Simulation summary

- Gd2Pd6Si (space group R-3m): r2SCAN meta-GGA cell volume per atom 17.7 Å³/atom
- Br5FeH2 (space group P21/m): r2SCAN+U+rVV10 cell volume per atom 29.1 Å³/atom
- Ca3Sb2Te2S4 (space group R-3m): r2SCAN+rVV10 cell volume per atom 26.2 Å³/atom
- Si4W3Zr2 (space group Pnma): r2SCAN meta-GGA cell volume per atom 15.6 Å³/atom